OsSi in #221, unsupported (100) film with a thickness of 0.44 nm, made, conduction along [011] at 300 K, 3 layers of atoms, each face ending in silicon | RPBE on rescaled r²SCAN geometries (remark: not checked against measurements) | ballistic conductance per unit width: 4.98 G₀/nm | specific ballistic conductance G$_{b}$/A: 0.867 ×10¹⁵ S/m² | ballistic conductance per area normalized to the bulk value: 1.80 | conductivity relative to bulk at the same constant relaxation time: 0.932
Ti in #194, unsupported (10$\bar{1}$0) film with a thickness of 1.27 nm, made, 10 atomic layers, both surfaces Ti-terminated and cleaved 0.85 Å above the next layer, T = 300 K, transport along [1$\bar{2}$10] | RPBE on rescaled r²SCAN geometries (remark: not checked against measurements; functionals differ widely on its moments) | G$_{ball}$/W (ΔE$_{F}$ = -0.2 eV): 11.5 G₀/nm | G$_{ball}$/W (ΔE$_{F}$ = -0.1 eV): 11.3 G₀/nm | G$_{ball}$/W (ΔE$_{F}$ = +0.1 eV): 12.1 G₀/nm | G$_{ball}$/W (ΔE$_{F}$ = +0.2 eV): 14.6 G₀/nm
NbP in I41md, free-standing 0.67 nm thick (100) film, 4 atomic layers, with 2.6 Cl atoms/nm² adsorbed in an ordered layer on the top face, 300 K, current along [001] | r2SCAN meta-GGA (remark: not checked against measurements) | G$_{ball}$/W (ΔE$_{F}$ = -0.2 eV): 1.21 G₀/nm | G$_{ball}$/W (ΔE$_{F}$ = -0.1 eV): 1.79 G₀/nm | G$_{ball}$/W (ΔE$_{F}$ = +0.1 eV): 1.78 G₀/nm | G$_{ball}$/W (ΔE$_{F}$ = +0.2 eV): 1.53 G₀/nm
Pt$_{2}$Si in #139, unsupported (101) film with a thickness of 0.33 nm, made, 3 atomic planes, Pt termination top and bottom, bulk-truncated d$_{12}$(Pt–Si) = 0.82 Å, 300 K, I ∥ [010] | r2SCAN meta-GGA (remark: not checked against measurements) | G$_{ball}$/W (ΔE$_{F}$ = -0.2 eV): 4.65 G₀/nm | G$_{ball}$/W (ΔE$_{F}$ = -0.1 eV): 4.54 G₀/nm | G$_{ball}$/W (ΔE$_{F}$ = +0.1 eV): 3.05 G₀/nm | G$_{ball}$/W (ΔE$_{F}$ = +0.2 eV): 2.42 G₀/nm